According to DFT (LDA), CuTi (space group Pm-3m) (on the lattice of CuZr) (remark: without LO-TO splitting) has a highest optical phonon frequency at Γ of 126 cm^-1.
At the DFT (LDA) level, Ta2Co3NiSi4 (space group P-4m2) (remark: doubtful; without LO-TO splitting) shows a highest optical phonon frequency at Γ of 579 cm^-1.
At the hybrid DFT (HSE06) level, Ba3O (space group Cmme) (remark: without LO-TO splitting) shows a highest optical phonon frequency at Γ of 405 cm^-1.
According to SevenNet-0 (machine-learned potential), Ba2HfOS3 (space group Immm) (remark: without LO-TO splitting) has a highest optical phonon frequency at Γ of 310 cm^-1.
At the hybrid DFT (HSE06) level, CsLaS2 (space group P63/mmc) (remark: without LO-TO splitting) shows a highest optical phonon frequency at Γ of 269 cm^-1.
At the GFN1-xTB (tight binding) level, hcp Cu (+3% biaxial strain in the (0001) plane) (remark: without LO-TO splitting) shows a highest optical phonon frequency at Γ of 154 cm^-1.
At the PET-OMat-S (machine-learned potential) level, Sn4Ga2S (space group C2/m) (remark: without LO-TO splitting) shows a highest optical phonon frequency at Γ of 185 cm^-1.
At the DFT-PBEsol level, YTiPd6 (space group Pmm2) (remark: without LO-TO splitting) shows a highest optical phonon frequency at Γ of 213 cm^-1.
According to DFT-PBEsol, Fe6GaGe (space group P-6m2) (remark: without LO-TO splitting) has a highest optical phonon frequency at Γ of 300 cm^-1.
At the PET-OMat-S (machine-learned potential) level, CoPt3 (space group Cmmm) (remark: without LO-TO splitting) shows a highest optical phonon frequency at Γ of 209 cm^-1.
At the DFT-PBEsol level, CrPt4RhP (space group P4/mmm) (remark: without LO-TO splitting) shows a highest optical phonon frequency at Γ of 353 cm^-1.
According to DFT-PBEsol, Lu2SnSe (space group R-3m) (remark: without LO-TO splitting) has a highest optical phonon frequency at Γ of 174 cm^-1.
According to MACE-MPA-0 (machine-learned potential), LuCuO3 (space group Pbcm) (remark: without LO-TO splitting) has a highest optical phonon frequency at Γ of 652 cm^-1.
According to EAM (force field), PdNi12Ag3 (space group P4/mmm) (remark: without LO-TO splitting) has a highest optical phonon frequency at Γ of 263 cm^-1.
At the DFT-PBEsol level, ordered TiSe0.75S0.25 (space group C2) (remark: without LO-TO splitting) shows a highest optical phonon frequency at Γ of 342 cm^-1.
According to rVV10, C7H4Cl2O (space group P21) (at 4 GPa) (remark: without LO-TO splitting) has a highest optical phonon frequency at Γ of 3162 cm^-1.
According to DFT-PBEsol, Sr2ZrPtO6 (space group I4/m) (remark: without LO-TO splitting) has a highest optical phonon frequency at Γ of 806 cm^-1.
According to MACE-MPA-0 (machine-learned potential), RuPb2 (space group P4/mmm) (remark: without LO-TO splitting) has a highest optical phonon frequency at Γ of 126 cm^-1.
At the DFT (r2SCAN) level, LaGa2 (space group P6/mmm) (-2% uniaxial strain along [1-100]) (remark: without LO-TO splitting) shows a highest optical phonon frequency at Γ of 257 cm^-1.
At the DFT (LDA) level, HgZnSSe (space group R3m) (-1.5% biaxial strain in the (0001) plane) (remark: without LO-TO splitting) shows a highest optical phonon frequency at Γ of 286 cm^-1.
At the PET-OMat-S (machine-learned potential) level, Au3GaTe4 (space group I-42m) (remark: without LO-TO splitting) shows a highest optical phonon frequency at Γ of 180 cm^-1.
At the MACE-MPA-0 (machine-learned potential) level, Cd5Be3S7Te (space group Cm) (remark: without LO-TO splitting) shows a highest optical phonon frequency at Γ of 516 cm^-1.
According to CHGNet 0.3.0 (machine-learned potential), Cu2NiSn (space group P4/mmm) (-4.5% uniaxial strain along [110], other dimensions held) (remark: without LO-TO splitting) has a highest optical phonon frequency at Γ of 243 cm^-1.
At the PET-OMAD-S (machine-learned potential) level, Sn5Hg2Se3Te4 (space group Imm2) (remark: without LO-TO splitting) shows a highest optical phonon frequency at Γ of 133 cm^-1.
According to rev-vdW-DF2, SnMo2S5Te (space group P3m1) (remark: without LO-TO splitting) has a highest optical phonon frequency at Γ of 420 cm^-1.
At the DFT (r2SCAN) level, Sr2UPbO6 (space group Fm-3m) (remark: without LO-TO splitting) shows a highest optical phonon frequency at Γ of 739 cm^-1.
According to DFT (r2SCAN), Ta5Ti3 (space group Im-3m) (remark: without LO-TO splitting) has a highest optical phonon frequency at Γ of 221 cm^-1.
At the MEAM (force field) level, Fe3Co4 (space group I4/mmm) (remark: without LO-TO splitting) shows a highest optical phonon frequency at Γ of 293 cm^-1.
At the MACE-MPA-0 (machine-learned potential) level, Sc4Sb2GeP (space group P-3m1) (remark: without LO-TO splitting) shows a highest optical phonon frequency at Γ of 297 cm^-1.
At the DFT-PBEsol level, Zr2CoNiPb2 (space group P-4m2) (remark: without LO-TO splitting) shows a highest optical phonon frequency at Γ of 216 cm^-1.
At the PET-OMat-S+D3(BJ) (machine-learned potential) level, LaGdH2I4 (space group C2/m) (remark: without LO-TO splitting) shows a highest optical phonon frequency at Γ of 941 cm^-1.
According to DFT-PBEsol, Ti6AgSe8 (space group R-3) (remark: without LO-TO splitting) has a highest optical phonon frequency at Γ of 307 cm^-1.